First-principles data

HSE06-D3(BJ)//r2SCAN+rVV10 gives the reaction Hf(HCOO)2* + F* + HCOOH(g) → Hf(HCOO)3* + HF(g) at the added Hf atom (originally bonded to 6 F) on HfF4(100) with one added HfF4 unit (1.52 nm² cell) (remark: not checked against measurements) an energy of reaction for ligand uptake of -0.25 eV.

hybrid DFT (HSE06) gives O on N's site next to O on N's site in h-BN (space group P63/mmc) (at the measured lattice, charge -1, spin 1/2, about C1 symmetry, nucleus: B with 1 O at 1.40 Å and 2 N at 1.46 to 1.50 Å, 2.14 Å from the atom with the most spin) a ¹¹B quadrupolar coupling constant C$_{Q}$ of 3.32 MHz, a η$_{Q}$ of 0.09, a net spin within the atom's Voronoi cell of 0.111 electrons, an integrated s spin density inside the atomic PAW sphere of 0.003 electrons and an integrated p spin density inside the atomic PAW sphere of 0.049 electrons.

DFT (r2SCAN) predicts that an O atom (bonded to 1 In and 2 Ga; 3.65 Å from the defect) at interstitial H (charge +1; as a hydroxyl; nearest metals In at 2.5 Å, Ga at 2.5 Å, Ga at 2.7 Å, Ga at 3.1 Å and Ga at 3.1 Å) in In-Ga-O in the amorphous phase (In:Ga at. ratio 1:1) (remark: such values missed their lab check; a learned potential made the glass; includes a lasting rearrangement of the glass) has a ¹⁷O quadrupolar coupling constant C_Q of 5.62 MHz and an asymmetry parameter η of the electric field gradient tensor of 0.33.

hybrid DFT (HSE06) predicts that the F$_{\mathrm{O}}$-Al$_{\mathrm{Zr}}$ associate in monoclinic ZrO$_{2}$ (charge +1, spin 1/2, on the O site with 3 Zr at a mean 2.09 Å, about C1 symmetry, nucleus: F with 2 Zr at 2.22 to 2.23 Å and 1 Al at 2.38 Å, part of the defect, 2.64 Å from the atom with the most spin) (remark: a lower, rearranged state exists; in a test radical the isotropic part was over 25% off the all-electron value) has a ¹⁹F hyperfine A-tensor eigenvalue with the smallest absolute value of -12.0 MHz, an intermediate-magnitude principal value of the ¹⁹F hyperfine tensor of -12.1 MHz, a ¹⁹F hyperfine A-tensor eigenvalue with the largest absolute value of 16.5 MHz and a core-electron contribution A$_{1c}$ to the ¹⁹F Fermi contact term of -4.49 MHz.

DFT (r2SCAN) gives V (space group Im-3m) (in tension along [111], other stresses relaxed) a transverse strain ε$_{⊥}$ orthogonal to [1-10] and the load under an applied tensile strain of 7.5% of -3.2 %, a transverse strain ε$_{⊥}$ orthogonal to [1-10] and the load under an applied tensile strain of 10% of -4.2 %, a transverse strain ε$_{⊥}$ orthogonal to [1-10] and the load under an applied tensile strain of 12.5% of -4.9 %, a transverse strain ε$_{⊥}$ orthogonal to [1-10] and the load under an applied tensile strain of 15% of -5.5 %, a transverse strain ε$_{⊥}$ orthogonal to [1-10] and the load under an applied tensile strain of 17.5% of -6.0 % and a transverse strain ε$_{⊥}$ orthogonal to [1-10] and the load under an applied tensile strain of 20% of -6.4 %.

detailed balance with unit sticking on rev-vdW-DF2 gives CH$_{3}$I on the Al-terminated (100) surface of NiAl (remark: this method missed its lab check on binding energies) a log10(k$_{des}$/s⁻¹) at 200 °C of 7.6, a log10(k$_{des}$/s⁻¹) at 300 °C of 8.8 and a log10(k$_{des}$/s⁻¹) at 400 °C of 9.6.

a collision-limit estimate on r2SCAN-D4//PBE0-D3(BJ) gives the gas-phase reaction [Hf(SiH3)4]2 → 2 Hf(SiH3)4 (remark: not checked against measurements) an upper limit of log10 k∞ (k∞ in s⁻¹) at 200 °C of -25.5, an upper limit of log10 k∞ (k∞ in s⁻¹) at 300 °C of -16.7 and an upper limit of log10 k∞ (k∞ in s⁻¹) at 400 °C of -10.6.

DFT (r2SCAN) predicts that Al replacing Si at the (211) twin in C11b-structured MoSi$_{2}$ (Si substitutional site, 2.5 Å off the boundary plane, 1 solute/0.85 nm²) (remark: not checked against measurements) has a solute segregation energy, referenced to a substitutional site in bulk MoSi$_{2}$ (negative values favour segregation) of -0.10 eV.

r2SCAN+rVV10 predicts that wz-ZnO with Ga and compensating vacancies on 8.33% and 4.17% of the cation lattice sites, respectively (zero stress, one Zn$_{42}$Ga$_{4}$O$_{48}$ SQS supercell, coherent switching path through the planar layered-hexagonal structure) (remark: this method missed its lab check; real films switch at far lower fields) has a forward intrinsic coercive field (maximum-slope estimate from the switching path) of 15.2 MV/cm and an intrinsic coercive field for backward switching, from the steepest slope of the energy path of 14.0 MV/cm.

r2SCAN+rVV10 predicts that the reaction Si-O + HF → Si-F + H-O of one molecule with one Si-O bond in vitreous CaMgSi$_{2}$O$_{6}$ (one site chosen for a low-lying TS, bond length 1.62 Å, attacked Si neighbors: 4 O, leaving O neighbors: 1 Si + 2 Mg, angles to the bond: 110°, 120°) (remark: a learned potential made the glass; other bonds change too; the highest of 2 saddles; the attacked bond doesn't fully break) has a ΔE$_{ZPE}$ at the TS (vs. free gas + empty glass) of 0.05 eV.

optB86b-vdW gives a bilayer of GaSe-type Ga2SSe (S-Ga-Ga-Se from the bottom) on SnS2 in AbC CbbC stacking (stacking listed bottom to top, anions in uppercase, layers strained to a common in-plane lattice constant) (remark: not checked against measurements; sensitive to the choice of valence shells) an energy relative to AbC AccA stacking of 73.55 meV per unit cell and an interlayer separation measured between the facing planes of atoms of 3.697 angstrom.

hybrid DFT (HSE06) gives a Zn$_{\mathrm{Y}}$ center in cubic Y$_{2}$O$_{3}$ (charge +1, spin 1, on the Y site with 6 O at a mean 2.28 Å, about C2 symmetry, nucleus: Y with 6 O at 2.21 to 2.34 Å, 2.34 Å from the atom with the most spin, mean of 2 alike) (remark: a lower, rearranged state exists) a net spin within the atom's Voronoi cell of -0.007 electrons, an integrated s spin density inside the atomic PAW sphere of -0.001 electrons, an integrated p spin density inside the atomic PAW sphere of -0.004 electrons and an atomic d spin population ρ$_{d}$ (PAW sphere) of -0.008 electrons.